Computed values

Task: estimate the BLYP result for the (100) surface of ZrWCoSi2 in I-4m2 (3.7 Å film).
Answer: electronic DOS in a window of about ±0.2 eV centered on the Fermi energy 0.862 states/eV per atom and highest spin magnetic moment among all atomic sites 0.001 Bohr magnetons

Task: estimate the r2SCAN result for a substitutional zinc impurity at the magnesium site (Zn_{Mg}) in double perovskite Ba₂MgMoO₆ (substituted fraction x = 1/4).
Answer: substitutional energy 3.07 eV

Task: estimate the r2SCAN result for a substitutional aluminum impurity at the gallium site (Al_{Ga}) (next to 1 Ga and 3 Se) in a sheet of Ga₃TeSeS (substituted fraction x = 1/18).
Answer: calculated maximum gap around the Fermi energy 1.863 eV and calculated gap between the highest occupied and lowest unoccupied levels 1.863 eV

Task: estimate the PBEsol+DMFT result for trichromium dicarbide in R-3c, #167.
Answer: max. long-lived d moment (PM state) 0.365 Bohr magnetons, max. d-shell μ_inst 1.936 Bohr magnetons and QP mass enhancement 1.370

Q: What does PBEsol give for VCoNi₂Si₅ in Imm2, #44?
A: The θD from the mean sound velocity is 559.4 K.

Task: estimate the vdW-DF-C09 result for Ru3Co in P63/mmc.
Answer: V/N 12.6 Å3/atom

Q: What does r2SCAN give for a neutral barium vacancy (V_{Ba}) in BaLaNiBiO₆ in Cm, #8 (supercell of 40 atoms)?
A: The calculated gap between the highest occupied and lowest unoccupied levels is 0.000 eV.

Task: estimate the HSE06 result for the (1 0 0) face of Ta₄N₅ in I4/m, #87 (10.2 Å thick film).
Answer: electronic DOS in a window of about ±0.2 eV centered on the Fermi energy 0.189 states/eV per atom

Task: estimate the r2SCAN result for a neutral gold-on-indium antisite (Au_{In}) (site 5 of 6) in AgIn₆Au₅Sn₃ in P1, #1 (supercell of 30 atoms).
Answer: largest atomic shift in the host crystal 0.177 angstrom

Task: estimate the r2SCAN+rVV10 result for Cu2ZnSiSe4 in Pmn21.
Answer: calculated maximum gap around the Fermi energy 0.892 eV and calculated gap between the highest occupied and lowest unoccupied levels 0.892 eV
Experiment gives it a band gap of 2.2 eV (wurtz-stannite, 300 K, indirect).

Q: What does PET-OMAD-S (machine-learned potential) give for Zr3RuRh2 in P-3m1?
A: The formation energy is -0.71 eV/atom.

Task: estimate the PBEsol+DMFT result for the (1 1 0) face of Ni₄Cu in I4/m, #87 (7.8 Å thick film).
Answer: calculated Eg 0.00 eV

Task: estimate the PBEsol result for the (1 0 0) face of Pd₄AgSn in C2/m, #12 (4.2 Å thick film).
Answer: work function Φ 4.66 eV

Task: estimate the HSE06 result for the (1 0 1) face of MoIr₅Al₄ in P4/mmm, #123 (11.4 Å thick film).
Answer: calculated Eg 0.00 eV

Q: What does GAM give for a neutral Co vacancy (next to 5 Fe and 3 Ge) in Fe2Co3Ge in P-3m1 (36-atom cell, from the pure elements) (remark: doubtful: it includes the strain energy of another functional's geometry)?
A: The ΔEf is 1.93 eV.

Q: What does r2SCAN give for Sc substituting for Sn in Sr2SnO4 in Cmce (16.7% Sc)?
A: The total spin moment per cell is 1 Bohr magnetons and the highest spin magnetic moment among all atomic sites is 0.243 Bohr magnetons.